DFT results

PBEsol on r2SCAN+rVV10 geometries run on freestanding (001)-oriented ZrO₂ thin film 6 cation layers thick, cut from the ferroelectric orthorhombic Pca2_1 phase, c as polar axis, F⁻ bound to the positive polar surface and F on O sites of the negative one, areal density 1 per 27 Å² each (remark: not checked against measurements; rough, as the bare film leaves this phase) finished: formation energy per surface charge pair from the bare film and HF, with H₂O as byproduct (negative values are favorable) = -1.361 eV